Computed values

amorphous In-Zn mixed oxide with a molar In-to-Zn ratio of 1:2, Zn atom (bonded to 4 O; 2.87 Å from the defect) at an O vacancy (charge +2; the missing O was bonded to 1 In and 3 Zn; nearest metals Zn at 2.5 Å, In at 2.8 Å, Zn at 2.9 Å, Zn at 3.0 Å and Zn at 3.1 Å) by LAK on r2SCAN geometries (remark: such values missed their lab check; a learned potential made the glass) => zinc-67 quadrupolar coupling C_Q 32.5 MHz
Si$_{2}$H$_{6}$* splitting into 2 SiH$_{3}$* on Si-terminated NiSi$_{2}$(111) precovered with 9.5 Cl per nm², 1.15 nm² cell by harmonic transition-state theory on RPBE//rev-vdW-DF2 (remark: the surface itself rearranges; the layer rearranges into a higher form than its reference, and a lower one may exist; no saddle, and the path may rise further) => log10 of the reverse rate constant in s⁻¹ at 300 °C, per site at unit coverages 3.2, log10 of the unblocked reaction probability per gas-surface encounter at 300 °C (no blocking by the layer) -39.4